Sc(acac)3 adsorbed on Al/Sc-terminated Al3Sc(111) precovered with 3.4 C2H5 per nm², 2.03 nm² cell, acac: acetylacetonate
functional: r²SCAN+rVV10//rev-vdW-DF2
remark: the same calculation in rev-vdW-DF2 missed its lab check on clean surfaces; the layer rearranges into a higher form than its reference, and a lower one may exist
adsorption energy E_ads (negative = bound): -1.48 eV
change in adsorption energy relative to the clean surface (positive = weaker binding): 1.63 eV

slab model of the monoclinic HfO₂ (1̄11) surface (P21/c, free-standing, 5 cation layers), with 1 HF taken up on each face per 44 Å² cell
functional: r²SCAN+rVV10
remark: not checked against measurements
surface relaxation of the metal-layer spacing d_1,2 compared with the bulk crystal (first layer outermost, mean of both surfaces): -0.6 %
surface relaxation of the metal-layer spacing d_2,3 compared with the bulk crystal (first layer outermost, mean of both surfaces): 0.0 %